First-principles data

r²SCAN+U+rVV10 gives KNaCoCl4 (space group P21/m) an average Bader volume of K of 21.3 Å3, an average Bader volume of Na of 9.8 Å3, an average Bader volume of Co of 12.4 Å3 and an average Bader volume of Cl of 33.9 Å3.

r2SCAN predicts that YSc4Rh2 (space group P21/m) has an average Bader volume of Y of 18.9 Å3, an average Bader volume of Sc of 15.5 Å3 and an average Bader volume of Rh of 36.1 Å3.